Formula	Space group	Case	Method	Remark	Result
Mg-Y-Pt compound Mg2YPt9	P4/mmm, #123	cadmium at the magnesium position, 1-in-4 replacement	OFR2	doubtful: it includes the strain energy of another functional's geometry	substitutional energy 1.6 eV
Ga5InN5Sb	P3m1, #156	arsenic at the nitrogen position (site 3 of 5), 1-in-15 replacement	DFT (r2SCAN)	-	a-axis length 3.314 Å; unit cell dimension c 18.87 Å; average distance from the impurity site to the 4 nearest atoms 2.504 Å; relative variation of the volume per atom 0.378 %
CdInLiSeTe2	P1, #1	-	MACE-MPA-0 (machine-learned potential)	-	volume per atom 32 A^3/atom
lead cadmium tin telluride (PbCdSnTe3)	Imm2, #44	(100) surface, film thickness 4.4 Å	vdW-DF2	-	ionization potential 4.8 eV
hafnium uranium nitride (Hf3UN4)	Pm-3m, #221	-	MACE-MPA-0 (machine-learned potential)	-	ΔE_f -1.7 eV/atom
zirconium gallium carbide (Zr2GaC)	R-3m, #166	(11-20) surface, film thickness 4.9 Å	PET-OMAD-S (machine-learned potential)	-	γ_surf 2.3 J m⁻²
Ga8Te3Se5	Cm	neutral Cu interstitial, 32-atom cell	r2SCAN+D3(BJ)	-	calculated widest DOS gap near the Fermi level E_F 0.801 eV; calculated electronic gap between occupied and empty levels 0.000 eV
Ag-In compound Ag7In3	C2/m, #12	-	GAM	-	ΔE_f 0.0 eV/atom